First-principles data

SnGeSi2O8 (P2/m), +2% uniaxial strain parallel to [010] by HSE06@PBE -> computed Eg 3.87 eV